RPBE//rev-vdW-DF2 gives the elementary step CH2NH* + * → CHNH* + H* on Ru(10-15) (remark: not checked against measurements) a reaction energy with each species adsorbed separately of -0.07 eV.
r²SCAN+rVV10 predicts that the reaction N-H* + HfCl4 → N-HfCl3* + HCl at a full inhibitor layer of benzotriazole (bound by benzotriazole + NH2* → C6H4N3* + NH3; 3.4 per nm²), less one molecule per cell, on amorphous Si3N4 with 4.3 NH2 and 4.3 NH per nm² (1.16 nm² cell) (remark: not checked against measurements; its edge-sharing tetrahedra may be unusually reactive; one patch of a glass that a learned potential made; the slab has a lower form) has an overall reaction energy, separated reactants to separated products of 0.36 eV.
r²SCAN+rVV10//rev-vdW-DF2 predicts that the elementary step *MoH → *Mo + *H on Mo(110) (remark: this method puts whole depositions too far uphill) has a reaction energy with each species adsorbed separately of -0.17 eV.
optB88-vdW//rev-vdW-DF2 gives the elementary step BH3* + * → BH2* + H* on W(110) (remark: not checked against measurements) a reaction energy with each species adsorbed separately of -0.18 eV.